DFT results

* Ag₇Si (#225): HSE06 hybrid DFT bulk modulus B 93 GPa
* Sr₃Ca₃As₄P₂ (#189): r2SCAN+SOC (remark: doubtful: the gap is so narrow that the bands may be crossed or inverted) calculated smallest valence-to-conduction band gap at the same k-point 1.076 eV
* Na2SrPbCl6 (R3), +2.25% shear strain between [11-20] and [1-100]: mBJ calculated smallest valence-to-conduction band gap at the same k-point 5.632 eV
* thorium nitride bromide (ThNBr) (#129), (001) biaxial strain, ε_∥ = -1.5%, ε_⊥ = 0: PET-OMat-S (machine-learned potential) (remark: doubtful: it relaxed to a cell whose proportions differ from the given one's by over 8%; without LO-TO splitting) highest phonon wavenumber at q = 0 (without LO–TO splitting) 594 1/cm
* WVTe4 (R3m), on the lattice of WMoTe4: r2SCAN+rVV10 maximum atom-resolved spin moment 1.226 μB
* Zn₂PdLa (#160): r2SCAN meta-GGA mean atomic volume 21 Å3/atom
* ZnLiRbO₂ (#156): HSE06 hybrid DFT calculated smallest valence-to-conduction band gap at the same k-point 3.381 eV
* Cs₃HF₂ (#164): HSE06 hybrid DFT (remark: doubtful) hole conductivity effective mass (directional harmonic mean) 8.414 mₑ